First-principles data

[MACE-MPA-0 (machine-learned potential)] Sr2Cr3As2O2 in I-4m2, No. 119, at 8 GPa: cell volume per atom = 15.9 Å3/atom
[BEEF-vdW] HfMoP in P-62m, No. 189: theoretical E_gap = 0.00 eV
[HISS] Mg3Zr2 in R-3m, No. 166: cell volume per atom = 23.7 Å3/atom
[DFT (r2SCAN)] LaAuSn in P63mc, No. 186, -1% biaxial strain in the (0001) plane: out-of-plane strain normal to (0001) = 1.668 %
[DFT (r2SCAN)] MoPt2 in Immm, No. 71, -0.8% biaxial strain in the (100) plane: longest Mo bond length in the first coordination shell = 2.778 angstrom, out-of-plane strain normal to (100) = 0.642 %
[r2SCAN+rVV10] TlCuS in P4/nmm (remark: without LO-TO splitting): highest optical phonon frequency at Γ = 274 cm^-1
[DFT (r2SCAN)] KB2AsO6 in R-3, No. 148: low-frequency dielectric constant = 6.5
[DFT (PBEsol)] Zr2Mo in P-3m1, No. 164, on the lattice of Ta2Mo (remark: doubtful): basal-plane ρe-ph at 300 K = 66.33 μΩ cm, c-axis electron-phonon resistivity at 300 K = 62.39 μΩ cm, dimensionless electron–phonon coupling λel-ph = 2.148, electron MFP at 300 K = 1.194 nm
[HSE12] ScPtCuIn in F-43m, on the lattice of ScPtPdIn: lowest Γ-point phonon frequency excluding acoustic modes (imaginary reported as negative) = 68.71 cm^-1
[hybrid DFT (HSE06)] Mg6TiO8 in Fm-3m, +1.5% uniaxial strain along [001]: mass per unit volume = 3.550 g/cm³, avg. NN distance rNN = 2.028 angstrom, minimum first-shell coordination distance d_min of O = 1.943 angstrom, longest O bond length in the first coordination shell = 2.143 angstrom, mean lateral strain ε_lat = -0.386 %
[hybrid DFT (HSE06)] MnCoAl in P4/nmm, No. 129 (remark: doubtful): elastic modulus C44 = 102.2 GPa, ν (Hill average) = 0.236, longitudinal acoustic velocity (polycrystalline average) = 5.064 km s⁻¹, polycrystalline transverse sound velocity = 2.977 km s⁻¹, θD from the mean sound velocity = 405.1 K
[DFT (PBEsol)] ordered Cd0.25Zn0.75Te in Pmm2, No. 25: ΔHf = -0.39 eV per atom